DFT results

[r2SCAN] HfO2:(Ca,W) in the polar Pca2₁ phase, on 3.12% and 3.12% of cation sites respectively, relaxed lattice parameters and positions (zero stress), one Hf30CaWO64 SQS, no configurational averaging (remark: not checked against measurements): Hill bulk modulus, BH = 204 GPa, Hill shear modulus, GH = 111 GPa
[HSE06] polar orthorhombic (Pca21) ZrO2 with Se on 3.12% of the anion sites, stress-free, Zr32O62Se2 cell (remark: not checked against measurements): Hill bulk modulus, BH = 192 GPa, Hill shear modulus, GH = 91 GPa
[PBEsol] polar orthorhombic Hf0.25Zr0.75O2 (space group 29) with cation-site Mg at 3.12% and compensating O vacancies on 1.56% of the O sublattice, relaxed lattice parameters and positions (zero stress), one Zr24Hf7MgO63 SQS, no configurational averaging (remark: not checked against measurements): Hill bulk modulus, BH = 204 GPa, Hill shear modulus, GH = 99 GPa
[LDA] Hf0.5Zr0.5O2:(Al,P) in the polar Pca2₁ phase, on 3.12% and 3.12% of cation sites respectively, relaxed lattice parameters and positions (zero stress), one Hf15Zr15AlPO64 SQS, no configurational averaging (remark: not checked against measurements; uncertain, as one strain is very soft): Hill bulk modulus, BH = 215 GPa, Hill shear modulus, GH = 96 GPa
[r2SCAN] Hf0.5Zr0.5O2:(Ca,W) in the polar Pca2₁ phase, on 3.12% and 3.12% of cation sites respectively, relaxed lattice parameters and positions (zero stress), one Hf15Zr15CaWO64 SQS, no configurational averaging (remark: not checked against measurements): Hill bulk modulus, BH = 193 GPa, Hill shear modulus, GH = 105 GPa